According to HSEsol, a neutral missing Al atom (v_Al) in AlCu2Ni3 (P-3) (supercell of 36 atoms) has a D(E) averaged from about 0.4 eV below to about 0.4 eV above EF of 0.260 states/eV per atom, a spin polarization near EF of -24.44 %, a net spin magnetisation per cell of 7.51 μ_B and a highest spin magnetic moment among all atomic sites of 0.921 μ_B.